According to HSE06 (relaxed in HSE06), the Cl_O defect in a-In-Ga-Zn-O with a cation ratio of In:Ga:Zn = 1:2:1 (O site whose first coordination shell was Ga, Ga, In and Zn at 1.84, 1.93, 2.10 and 2.30 Å, respectively) (remark: a learned potential made the glass; not checked against measurements; one site in one model; the ion has left its site, so it's more like an interstitial near a neutral vacancy; includes a lasting rearrangement of the glass) has a transition level ε(−1/+1) measured down from the CBM of -0.43 eV.

According to RPBE, a single Ni vacancy at the (1/2)a⟨110⟩ edge dislocation in Ni (Fm-3m, no. 225) (1/2⟨110⟩(111) slip system, dislocation line along ⟨112⟩, one defect every 8.7 Å along the dislocation) has a separation between the most favourable binding site and the centre of the dislocation core of 3.7 Å and an excess Voronoi volume of its most stable site in the clean dislocation core of -2.6 %.

At the HSE06 level, W on Al's site in YAG (Y3Al5O12) (Ia-3d) (on the 16a site with 6 O neighbours at a mean 1.92 Å) shows a photoluminescence linewidth at 300 K for recombination of a valence-band hole with the defect in charge state +1 of 0.73 eV.

According to r²SCAN, C (Fd-3m, no. 227) (under uniaxial tension along [221], all other stress components relaxed) has a transverse strain ε_⊥ orthogonal to [1-10] and the load under an applied tensile strain of 13.8% of -0.8 %, a transverse strain ε_⊥ orthogonal to [1-10] and the load under an applied tensile strain of 14.4% of -0.9 % and a transverse strain ε_⊥ orthogonal to [1-10] and the load under an applied tensile strain of 15% of -0.9 %.

At the HSE06 at r2SCAN's lattice level, the Nb-C pair (Nb_Hf–C_O) in monoclinic HfO2 (P21/c, no. 14) (net charge +2, oxygen site of coordination number 3, defect symmetry C1) shows a C-O bond distance at the defect site of 1.397 Å.

According to r2SCAN+rVV10, wurtzite GaN with Zn on 33.3% of the cation sites and Ta on 16.7% of the cation sites (stress-free, one quasi-random Ga24Zn16Ta8N48 cell, single domain) has a piezoelectric tensor component e33 at fixed internal coordinates of -0.90 C/m2, an ionic contribution to the piezoelectric coefficient e33 of 2.31 C/m2 and a clamped-ion component C33 of the elastic tensor of 412 GPa.

At the PBE0-D3(BJ)//ωB97X-D3(BJ) level, dissociative ionization of gas-phase SnF(OH)3 by electron impact to give Sn(OH)3⁺ + F + 2e⁻ (remark: not checked against measurements) shows a thermochemical reaction threshold ΔE(0 K) of 12.71 eV.

At the r2SCAN-D4//ωB97X-D3(BJ) level, the gas-phase silylation Co(tmeda)Cl2 + SiH4 → Co(tmeda)(SiH3)Cl + HCl (tmeda: tetramethylethylenediamine) (remark: not checked against measurements; the saddle lies below the separated products) shows an enthalpic barrier on the quartet potential energy surface at 298 K with respect to infinitely separated reactants of 124.0 kJ/mol.

At the HISS level, an N vacancy near the interface of Al2O3 on Al0.25Ga0.75N(0001) (1.5 Å into the Al0.25Ga0.75N from interface 1, the Ga face, (0001), of Al0.25Ga0.75N against Al2O3, total charge +2, reaction: H in the N vacancy → the vacancy + H on a nearby anion) (remark: one path at one site in one model; the products have a lower arrangement; not checked against measurements) shows an E_TS − E_FS of 1.09 eV and a reaction energy ΔE_r (E_FS − E_IS) of 0.88 eV.

At the r2SCAN-D4//ωB97X-D3(BJ) level, the gas-phase dissociative electron attachment e⁻ + BCl3(NCMe) → BCl2(NCMe)⁻ + Cl (NCMe: acetonitrile) (remark: not checked against measurements) shows a thermochemical reaction threshold ΔE(0 K) of 2.02 eV.

At the HSE06 level, La-substituted polar orthorhombic Hf0.5Zr0.5O2 with La on 6.25% of cation sites, having compensating vacancies on 1.56% and uncompensated vacancies on 3.12% of its O sites (fully relaxed (zero stress), one Hf15Zr15La2O61 SQS realization, single ferroelectric domain, Voigt axes 1 ∥ long lattice vector and 3 ∥ P counted from fluorite) (remark: not checked against measurements) shows a C11 of 329 GPa, a C22 of 367 GPa, a C33 of 358 GPa, a C23 of 121 GPa, a C13 of 99 GPa and a C12 of 129 GPa.

At the BEEF-vdW on rev-vdW-DF2 geometries level, an ordered monolayer of the phosphonic acid C6H7O3P (R-PO(OH)2 → RPO3H* + ½ H2, R = phenyl) on pristine Mo(110) (remark: this kind of calculation missed its lab check) shows a grafting density giving the lowest per-molecule energy (of 3.58, 4.09 and 4.77) of 4.09 molecules/nm².

At the r2SCAN on r2SCAN+rVV10 geometries level, a surface O atom (bonded to Si, and to Al of the adsorbate; 0.4 Å below the adsorbate-free surface's top heavy atom) beside the adsorbed product of the step O-AlMe(OiPr)* + NH3 → O-Al(NH2)(OiPr)* + CH4 (earlier: AlMe2(OiPr) monomer binds at O-H and loses Me as CH4) on OH-terminated α-cristobalite SiO2(101) bearing 4.9 single Si–OH groups per square nanometer (surface coverage 0.61 nm⁻²) (remark: the product may have lower forms) shows a Bader atomic charge q(O) in the electronic ground state of -1.62 e and a Bader charge of O with the core hole (hole charge included) of -0.88 e.

At the LAK on r2SCAN geometries level, an In atom (bonded to 4 O; 3.08 Å from the defect) at an O vacancy holding two H (charge 0; as two H on metals; the missing O was bonded to 4 In; nearest metals In at 2.1 Å, In at 2.2 Å, In at 2.7 Å, In at 3.0 Å and In at 3.5 Å) in amorphous In-Zn oxide (In:Zn = 2:1) (remark: such values missed their lab check, which had only other elements; a learned potential made the glass; the structure isn't a minimum in HSE06) shows a ¹¹⁵In NQCC (C_Q) of -229 MHz.

According to LAK on r2SCAN geometries, an O atom (bonded to 4 In at 2.14 to 2.30 Å) in a-In2O3 (melt-quench model no. 3, without defects) (remark: such values missed their lab check; a learned potential made the glass) has a ¹⁷O quadrupole coupling constant (C_Q) of -2.28 MHz.

According to rev-vdW-DF2, the CNC(CH2)NC* fragmentation step giving CH2CNC* + CN* on an Co(0001) slab (remark: this method missed its lab check) has an energy barrier for the surface reaction from the adsorbed initial state of 1.16 eV.

At the harmonic transition-state theory on RPBE//rev-vdW-DF2 level, Cl elimination from cyclo[C(CH2CH3)(SiCl)CHCHCHCH]* to give cyclo[C(CH2CH3)(Si)CHCHCHCH]* + Cl* on the Si-terminated (011) face of IrSi (b < a < c) (remark: the saddle has no imaginary mode on a rigid slab) shows a decadic logarithm of the forward rate coefficient in s⁻¹ at 200 °C of 12.5, a decadic logarithm of the forward rate coefficient in s⁻¹ at 300 °C of 12.5, a decadic logarithm of the forward rate coefficient in s⁻¹ at 400 °C of 12.6 and a log10 of the reverse reaction rate per site in s⁻¹ at unit coverages and 300 °C of 8.9.

According to HSE06 ΔSCF on r2SCAN+rVV10 geometries, a surface Al atom (bonded to 3 O, and to N of the adsorbate; 0.3 Å above the adsorbate-free surface's top heavy atom; one of 2 alike) beside intact adsorbed SiH(NMe2)3 on bare α-Al2O3(0001) (coverage 0.73 per nm²) (remark: its lab check passed, but had no case like this) has an aluminum 2p3/2 core-electron binding energy shift (ΔCEBE) from the same level in the substrate of -0.29 eV.

According to r2SCAN+rVV10, wurtzite Ga0.75Sc0.25N doped with 16.7% In on the cation sites (fully relaxed, single Ga28Sc12In8N48 SQS) (remark: this method missed its lab check) has an optical dielectric constant normal to the c-axis of 5.89 and an out-of-plane optical dielectric constant (parallel to c) of 6.08.

According to scalar-relativistic ωB97M-V, an isolated pair of neutral Rh and Lu atoms (lowest electronic state found, relative to the separate atoms) (remark: not checked against measurements) has a pair potential V(r) at r = 0.8 Å of 608.8 eV, a pair potential V(r) at r = 0.9 Å of 355.2 eV, a pair potential V(r) at r = 1 Å of 210.0 eV, a pair potential V(r) at r = 1.1 Å of 125.5 eV, a pair potential V(r) at r = 1.2 Å of 75.08 eV and a pair potential V(r) at r = 1.3 Å of 44.18 eV.

According to a collision-limit estimate on CCSD(T)//PBE0-D3(BJ) with Lindemann falloff, the gas-phase reaction NiCl2 → NiCl + Cl (remark: not checked against measurements; the program warned about an electronic state; a large T1 diagnostic) has a log10 of an upper bound on the rate constant in s⁻¹ at 300 °C, in 100 Pa of N2 of -22.3.

According to rev-vdW-DF2//r2SCAN+rVV10, the reaction HfCp(NMe2)3 → C11H22HfN3* + H* (by C-H scission; HfCp(NMe2)3 = (cyclopentadienyl)tris(dimethylamido)hafnium) at a full inhibitor layer of acetic acid (bound by AcOH → C2H3O2* + ½ H2; 6.7 per nm²), less one molecule per cell, on bare Cu(111) surface (supercell area of 1.48 nm²) (remark: not checked against measurements; an unconfirmed saddle) has an apparent barrier (transition state vs. separated reactants) of 0.77 eV, a ΔE‡ (from the adsorbed state) of 1.26 eV and a change in transition-state energy on inhibition, inhibited minus uninhibited, most favourable site on each surface of 1.11 eV.

According to transition-state theory on rev-vdW-DF2//r2SCAN+rVV10, the reaction O-H* + HfCl4 → O-HfCl3* + HCl (first ligand exchange) on hydroxylated monoclinic ZrO2(-111), with 2.3 terminal OH, 2.3 bridging OH and 2.3 H2O per nm² (simulation cell of area 1.33 nm²) (remark: r2SCAN+rVV10 missed its lab check on barriers; a higher saddle may lie on the way; a lower path may exist; other bonds change too) has a decadic logarithm of the unimolecular rate constant (s⁻¹) for reaction of the adsorbed complex at 100 °C of -4.2, a decadic logarithm of the unimolecular rate constant (s⁻¹) for reaction of the adsorbed complex at 200 °C of -0.5, a decadic logarithm of the unimolecular rate constant (s⁻¹) for reaction of the adsorbed complex at 300 °C of 1.8 and a decadic logarithm of the unimolecular rate constant (s⁻¹) for reaction of the adsorbed complex at 400 °C of 3.5.

According to harmonic transition-state theory on RPBE//rev-vdW-DF2, Mo(OH)Cl2(ad) → Mo(OH)Cl(ad) + Cl(ad) on β-Mo2N(001) (Mo/N-terminated) has a decadic logarithm of the forward rate coefficient in s⁻¹ at 200 °C of 12.3, a decadic logarithm of the forward rate coefficient in s⁻¹ at 300 °C of 12.4, a decadic logarithm of the forward rate coefficient in s⁻¹ at 400 °C of 12.4 and a log10 of the reverse reaction rate per site in s⁻¹ at unit coverages and 300 °C of 10.5.

According to r2SCAN+rVV10, the 6-cation-layer CeO2(100) slab (fluorite, Fm-3m) in vacuum (29 Å² surface cell, 4 H2O added to each of the top and bottom faces) (remark: not checked against measurements) has an energy relative to the bulk cubic (fluorite, Fm-3m) phase and free H2O at 0 K of -249.3 meV per cation.

At the transition-state theory on r2SCAN+rVV10 (no better than guessing on published processes) level, the initial uptake of methoxo(methyl)bis(methylcyclopentadienyl)hafnium after the inhibitor butanal (100 Pa; a layer with a one-molecule gap in each cell wherever it stays) on bare W(110) vs. amorphous Si3N4 (4.3 nm⁻² NH2, 4.3 nm⁻² NH) (precursor partial pressure 10 Pa) (remark: this method missed its lab check on sticking probabilities; first steps on ideal surfaces, not a film's selectivity; one patch of a glass that a learned potential made; the slab has a lower form; this approach missed its lab check on selectivity; uptake on W(110) may be too high) shows a log10 of the W(110)/Si3N4 uptake rate ratio at 150 °C of 1.4, a log10 of the W(110)/Si3N4 uptake rate ratio at 250 °C of 1.3 and a log10 of the W(110)/Si3N4 uptake rate ratio at 350 °C of 1.3.

According to ωB97X-D3(BJ), gaseous RuF4⁻ (quartet, anion of: ruthenium tetrafluoride) has a net Hirshfeld charge on the Ru atom of 0.50 e, a charge on each fluorine atom by Hirshfeld partitioning of -0.38 e, a Hirshfeld spin density on Ru of 2.49 and a Hirshfeld ρ_s per F atom of 0.13.

According to RPBE on r2SCAN geometries, aluminum in place of an iridium atom in amorphous Ir45Ta55 (site-averaged) (remark: not checked against measurements; a learned potential made the glass; only 2 sites gave a value) has an energy of substitution with Al and Ir chemical potentials taken from the bulk elements of 0.09 eV.

At the r2SCAN + SOC + Boltzmann transport with a constant mean free path level, HfMoP (P-62m) (r2SCAN structure) (remark: not checked against measurements) shows a three-axis-averaged transverse orbital Δρ/ρ(0) at Bℓ = 100 T nm (ℓ the mean free path) of 2.6 %, a three-axis-averaged transverse orbital Δρ/ρ(0) at Bℓ = 1000 T nm (ℓ the mean free path) of 67 %, an orbital contribution to the longitudinal magnetoresistance at Bλ = 100 T nm, averaged over x, y and z of 1.6 % and an orbital contribution to the longitudinal magnetoresistance at Bλ = 1000 T nm, averaged over x, y and z of 32 %.

At the r2SCAN+rVV10//rev-vdW-DF2 level, the reaction 9/2 Mo(s) + N2O(g) → 2 Mo2N(s) + 1/2 MoO2(s) (remark: not checked against measurements) shows an E_elec(products) − E_elec(reactants) of -5.88 eV, a thermodynamic driving force as ΔG of reaction at 200 °C, each gas at 1 bar of -5.11 eV, a thermodynamic driving force as ΔG of reaction at 300 °C, each gas at 1 bar of -4.93 eV and a thermodynamic driving force as ΔG of reaction at 400 °C, each gas at 1 bar of -4.77 eV.

According to r2SCAN-D4//PBE0-D3(BJ), the gas-phase reaction GeCl3(NEtMe) → GeCl3 + NEtMe (remark: not checked against measurements) has an enthalpy of bond dissociation at 298 K of 266.4 kJ/mol.

According to transition-state theory with Eckart tunneling on ωB97M-V//ωB97X-D3(BJ), the gas-phase addition WOCl4 + BCl3 → W(BCl2O)Cl5 (remark: not checked against measurements; may be far slower at low pressure) has a log10 of the bimolecular rate constant in cm³/(molecule·s) at 100 °C (high-pressure limit) of -22.2, a log10 of the bimolecular rate constant in cm³/(molecule·s) at 200 °C (high-pressure limit) of -20.7, a log10 of the bimolecular rate constant in cm³/(molecule·s) at 300 °C (high-pressure limit) of -19.6 and a log10 of the bimolecular rate constant in cm³/(molecule·s) at 400 °C (high-pressure limit) of -18.9.